ZnAlSbTe (010) in Pca21, #29 by r2SCAN+rVV10 → ionization potential 5.1 eV
Ba2TaN3 in C2/c, (010) surface by DFT-r2SCAN → ionization potential 2.2 eV
LiBaCuTe2 in Fddd, (013) surface by DFT-r2SCAN → ionization potential 4.0 eV
Mg2ZnF6 in P42/mnm, (110) surface by DFT-r2SCAN → ionization potential 8.8 eV
CaLaLuHfO6 (010) in Pc, #7 by DFT-r2SCAN → ionization potential 6.0 eV
ScAlGe3O9 (10-3) in P-1, #2 by DFT-r2SCAN → ionization potential 7.5 eV
Bi3GaO6 (110) in Cmc21, #36 by DFT-r2SCAN → ionization potential 5.6 eV
Ba4CeMn3(PO4)8 (42-1) in C2/m, #12 by DFT-r2SCAN → ionization potential 7.2 eV